Simulation summary

DD-PBE0 on HSE06 geometries run on β-Ga2O3, Ca replacing Ga paired with Cl replacing O, charge +1, spin 1/2, on the O site with 3 Ga at a mean 1.91 Å and the Ga site with 6 O at a mean 2.00 Å, about C1 symmetry, nucleus: Ca with 5 O at 2.11 to 2.36 Å and 1 Cl at 2.55 Å, part of the defect, 2.36 Å from the atom with the most spin (remark: the sign means little, as η is near 1) finished: eQV_zz/h for ⁴³Ca = -4.21 MHz